DFT results

When NbAuAl (I4mm) is calculated with DFT (r2SCAN), the lattice constant a is 2.994 Å, the lattice constant c is 11.08 Å, the density is 10.59 g/cm³, the mean distance to the nearest neighbour is 2.724 Å and the shortest distance between two atoms is 2.675 Å.
We ran DFT (r2SCAN) on the point defect Zn_{Pt} in NbPtSi (Pnma) (sublattice concentration 1/8) and found that its lattice constant a is 6.444 Å, its lattice constant b is 3.801 Å, its lattice constant c is 7.427 Å, its mean distance from the doped site to its 4 nearest neighbours is 2.468 Å and its change in volume per atom is -0.215 %.
When the point defect Pb_{Sb} in A15 V₃Sb (sublattice concentration 1/8) is calculated with DFT (r2SCAN), the lattice constant a is 4.916 Å, the mean distance from the doped site to its 12 nearest neighbours is 2.785 Å and the change in volume per atom is 0.679 %.
When the point defect Nb_{Mg} in AlB2-type magnesium diboride (25% Nb-doped) is calculated with DFT (r2SCAN), the lattice constant a is 3.066 Å, the lattice constant c is 3.460 Å, the mean distance from the doped site to its 12 nearest neighbours is 2.468 Å and the change in volume per atom is -1.633 %.
We ran DFT (r2SCAN) on MoPtPd (Imm2) and found that its lattice constant a is 2.757 Å, its lattice constant b is 3.942 Å, its lattice constant c is 8.252 Å, its density is 14.72 g/cm³, its mean distance to the nearest neighbour is 2.725 Å and its shortest distance between two atoms is 2.711 Å.
When the point defect Li_{Si} (site 1 of 2) in coesite (silica) (sublattice concentration 1/8) is calculated with DFT (r2SCAN), the lattice constant a is 7.649 Å, the lattice constant b is 12.75 Å, the lattice constant c is 7.575 Å, the mean distance from the doped site to its 4 nearest neighbours is 1.891 Å and the change in volume per atom is 9.575 %.
We ran DFT (r2SCAN) on H substituting for O (next to 1 Ru) in layered perovskite Sr2RuO4 (I4/mmm) (1 in 20) and found that its lattice constant a is 3.881 Å, its lattice constant c is 12.68 Å, its mean distance from the doped site to its nearest neighbour is 1.761 Å and its change in volume per atom is 0.669 %.
We ran r²SCAN+rVV10 on the point defect Ag_{Ge} in GeSb₄S₇ (P-3m1) (sublattice concentration 1/4) and found that its lattice constant a is 3.880 Å, its lattice constant c is 21.46 Å, its mean distance from the doped site to its 6 nearest neighbours is 2.737 Å and its change in volume per atom is -0.681 %.
We ran DFT (r2SCAN) on In₄GaAlAs₆ (Pm) and found that its lattice constant a is 7.298 Å, its lattice constant b is 4.219 Å and its lattice constant c is 10.35 Å.
When the point defect Sb_{Se} (site 4 of 7) in Hf₃Ta₂S₃Se₇ (P3m1) (sublattice concentration 1/21) is calculated with r²SCAN+D3(BJ), the lattice constant a is 3.603 Å, the lattice constant c is 30.80 Å, the mean distance from the doped site to its 3 nearest neighbours is 2.874 Å and the change in volume per atom is 0.225 %.
When Ag substituting for Pd (site 3 of 3) in Y3Pd2Cu (P-3m1) (1 in 12) is calculated with DFT (r2SCAN), the lattice constant a is 4.942 Å, the lattice constant c is 12.12 Å, the mean distance from the doped site to its 8 nearest neighbours is 3.076 Å and the change in volume per atom is 0.593 %.
When Cl substituting for Te in Pb3SeTe2 (Immm) (10% Cl) is calculated with DFT (r2SCAN), the lattice constant a is 4.520 Å, the lattice constant b is 6.434 Å, the lattice constant c is 13.63 Å, the mean distance from the doped site to its 6 nearest neighbours is 3.278 Å and the change in volume per atom is -0.089 %.
We ran DFT (r2SCAN) on Sr₄Mg₅La (P4/mmm) and found that its lattice constant a is 4.123 Å, its lattice constant c is 21.01 Å, its density is 2.840 g/cm³, its mean distance to the nearest neighbour is 3.571 Å and its shortest distance between two atoms is 3.458 Å.
We ran DFT (r2SCAN) on Zn substituting for Pd (site 1 of 5) in NbPd14Ag (P4/mmm) (1 in 28) and found that its lattice constant a is 5.607 Å, its lattice constant c is 7.691 Å, its mean distance from the doped site to its 12 nearest neighbours is 2.747 Å and its change in volume per atom is -0.335 %.
When the point defect Cl_{Te} in Sn₂SSe₂Te (C2/m) (sublattice concentration 1/4) is calculated with DFT (r2SCAN), the lattice constant a is 13.15 Å, the lattice constant b is 7.780 Å, the lattice constant c is 7.714 Å, the mean distance from the doped site to its 3 nearest neighbours is 2.852 Å and the change in volume per atom is -1.561 %.
When the point defect Sb_{Sn} in a sheet of SnGeSe₄ (sublattice concentration 1/4) is calculated with DFT (r2SCAN), the lattice constant a is 6.418 Å, the lattice constant b is 7.489 Å, the height between the outermost atoms is 3.136 Å, the mean distance from the doped site to its 6 nearest neighbours is 2.719 Å and the change in area per atom is 0.063 %.
When the point defect Fe_{Cu} in TiNiCuZn (F-43m) (sublattice concentration 1/8) is calculated with DFT (r2SCAN), the lattice constant a is 5.863 Å, the mean distance from the doped site to its 8 nearest neighbours is 2.505 Å and the change in volume per atom is -0.630 %.
When the point defect Co_{Pd} (12-fold site) in La₃Pd₅Si (C2/m) (sublattice concentration 1/20) is calculated with DFT (r2SCAN), the lattice constant a is 10.66 Å, the lattice constant b is 13.23 Å, the lattice constant c is 7.485 Å, the mean distance from the doped site to its 2 nearest neighbours is 2.372 Å and the change in volume per atom is -0.328 %.
When the point defect Pb_{Mn} in full-Heusler MnCo₂Al (12.5% Pb-doped) is calculated with DFT (r2SCAN), the lattice constant a is 5.737 Å, the mean distance from the doped site to its 8 nearest neighbours is 2.541 Å and the change in volume per atom is 4.054 %.
We ran DFT (r2SCAN) on TaRuSi (Pnma) and found that its lattice constant a is 6.297 Å, its lattice constant b is 3.841 Å, its lattice constant c is 7.241 Å, its density is 11.76 g/cm³, its mean distance to the nearest neighbour is 2.492 Å and its shortest distance between two atoms is 2.385 Å.
We ran DFT (r2SCAN) on Ta substituting for Nb (3-fold site) in Nb2CuCS2 (P3m1) (1 in 8) and found that its lattice constant a is 3.360 Å, its lattice constant c is 9.002 Å, its mean distance from the doped site to its 3 nearest neighbours is 2.203 Å and its change in volume per atom is -0.092 %.
When RbMnVBr₆ (P312) is calculated with DFT (r2SCAN), the lattice constant a is 6.761 Å, the lattice constant c is 7.745 Å, the density is 3.633 g/cm³, the mean distance to the nearest neighbour is 2.668 Å and the shortest distance between two atoms is 2.558 Å.
We ran DFT (r2SCAN) on HfZrCuSi4 (Cmcm) and found that its lattice constant a is 3.675 Å, its lattice constant b is 32.77 Å, its lattice constant c is 3.662 Å, its density is 6.711 g/cm³, its mean distance to the nearest neighbour is 2.542 Å and its shortest distance between two atoms is 2.377 Å.
When WMoRuIr (Pmmm) is calculated with DFT (r2SCAN), the lattice constant a is 3.856 Å, the lattice constant b is 3.904 Å and the lattice constant c is 3.913 Å.